First-principles data

Q: What does SOGGA give for the (10-10) surface of Zr6CN2 in P-31m (9.8 Å film)?
A: The vacuum work function is 3.0 eV.

Task: estimate the GGA-PBEsol result for a (1 0 0)-oriented surface of CdHg2Te3 in I-4m2 (6.9 Å slab).
Answer: ionization energy 5.0 eV

Task: estimate the HSE06+D3 result for TeSe3O8 in Pm (remark: doubtful: two programs disagree under rev-vdW-DF2).
Answer: calculated band gap 4.8 eV

Task: estimate the HSE12s result for the (010) surface of Au6Ag2In in C2/m (8.3 Å film) (remark: doubtful: it includes the strain energy of another functional's geometry).
Answer: specific surface energy 0.9 J m-2

Q: What does r²SCAN give for a neutral C interstitial in YGa6Al in P4/mmm (64 atoms per supercell)?
A: The maximum displacement of a host atom from its unrelaxed position is 0.436 Å.

Task: estimate the HSE result for the (100) surface of CsTiSeS2 in P-1 (16.1 Å film).
Answer: calculated direct band gap 1.894 eV

Q: What does rev-vdW-DF2 give for the (001) surface of BaPt4B4 in I4/m (7.0 Å film) (remark: doubtful: it includes the strain energy of another functional's geometry)?
A: The specific surface energy is 1.5 J m-2.

Task: estimate the PBEsol+DMFT result for a (0 1 0)-oriented surface of Ti5CrN6 in C2/m (4.4 Å slab) (remark: not the ground state).
Answer: largest persistent d-electron local moment in the paramagnet 1.451 Bohr magnetons and largest equal-time local magnetic moment of any d shell 2.153 Bohr magnetons

Task: estimate the MACE-MPA-0+D3(BJ) (machine-learned potential) result for Sb substituting for Se in LiH2SeI in Pmma (1 in 8).
Answer: energy of substitution 1.9 eV

Q: What does HSE give for TaNbAs2Se2 in C2/c?
A: The volume is 19 Å3/atom.

Task: estimate the r²SCAN result for a (11-20)-oriented surface of La2FeCoO6 in R-3 (8.2 Å slab).
Answer: largest on-site spin moment 3.810 Bohr magnetons

Task: estimate the HSE result for ScZnVO4 in Imma.
Answer: largest on-site spin moment 1.837 Bohr magnetons

Task: estimate the HISS result for Sc3InO in R-3m.
Answer: N(E) within ~0.4 eV of EF 0.599 states/eV per atom

Task: estimate the HSE result for the (11-20) surface of Mg2Cd3S3Se2 in R3m (4.1 Å film).
Answer: calculated direct band gap 3.342 eV

Task: estimate the r²SCAN result for Zn3Cd5SeTe7 in Pmm2.
Answer: Cd–neighbour distance averaged over the 4 closest atoms 2.807 Å

Task: estimate the vdW-DF-C09 result for La3CoAl3Sn2 in P-62m (remark: doubtful: it includes the strain energy of another functional's geometry).
Answer: heat of formation -0.6 eV per atom